Task: estimate the r²SCAN result for Y6Ni16Ge7 (Fm-3m, no. 225).
Answer: energy of formation -0.55 eV/atom

Q: What does r²SCAN+rVV10 give for Sr4YBi2AlO12 (P-1, no. 2)?
A: The net moment is 0.00 μB/atom.

Q: What does r²SCAN give for Ca4Lu2O7 (Cmcm, no. 63)?
A: The density is 5.85 g/cm³, the energy above competing phases is 38 meV/atom and the cohesive energy is 6.26 eV/atom.

Task: estimate the r²SCAN+rVV10 result for 2H-MoS2.
Answer: calculated band gap 1.01 eV